DFT results

## hydroxylated monoclinic HfO2(001), with 7.6 bridging OH per nm², C atom (in C9H24HfN3; bonded to 3 H and N; one of 3 alike) of the adsorbed product of the step O-H* + Hf(NEtMe)4 → O-Hf(NEtMe)3* + HNEtMe, coverage 0.95 per nm²
r2SCAN+rVV10 results
remark: the product may have lower forms
shortest bond length C-H: 1.09 Å
longest bond length C-H: 1.10 Å
bond length C-N: 1.47 Å
height above the adsorbate-free surface's top heavy atom: 1.6 Å

## β-Si3N4(0001) functionalized with NH2 at 6.0/nm² and NH at 6.0/nm², band of the antisymmetric N-H stretch of weakly hydrogen-bonded NH2 bonded to Si (the higher in wavenumber of 2 such; one mode per cell) at the reacting site after the step Mo(CO)6 → Mo(CO)5* + CO, 1.5 nm² per periodic cell
rev-vdW-DF2 results
remark: such values missed their lab check in r2SCAN+rVV10; the product may have lower forms
harmonic wavenumber: 3529 cm-1

## S + Xe system (two neutral atoms in free space), lowest electronic state identified
scalar-relativistic r2SCAN results
highest occupied orbital energy (1.2 Å apart): -4.50 eV
highest occupied orbital energy (1.3 Å apart): -4.63 eV
highest occupied orbital energy (1.4 Å apart): -4.79 eV
highest occupied orbital energy (1.5 Å apart): -4.95 eV
highest occupied orbital energy (1.6 Å apart): -5.11 eV
highest occupied orbital energy (1.8 Å apart): -5.35 eV

## metal-ferroelectric-metal stack of (001)-oriented P4mm PbTiO3 and Ir(001) electrodes at zero bias, 17 cation planes thick, ending in PbO, fcc Ir strained to fit the film, abrupt single-domain model, planes counted from the interface that the polarization points away from
r2SCAN+rVV10 results
remark: not checked against measurements
mean cation Bader charge in cation plane 13: 1.42 e
mean cation Bader charge in cation plane 14: 2.28 e
mean cation Bader charge in cation plane 15: 1.43 e
mean cation Bader charge in cation plane 16: 2.28 e
mean cation Bader charge in cation plane 17: 1.10 e